Simulation summary

r2SCAN+rVV10 predicts that the reaction Cl* + H* → HCl(g) (recombinative desorption) at the two atoms of one dimer (Ge-Cl and Sn-H) on otherwise H-covered Ge(001)-2×1 (2.56 nm² cell) (remark: this method missed its lab check on barriers) has an Ea of 1.54 eV, a reverse activation barrier measured from the adsorbed final state of 0.11 eV and a ΔE‡_overall, largest rise from any state to a subsequent one, desorption step included of 1.73 eV.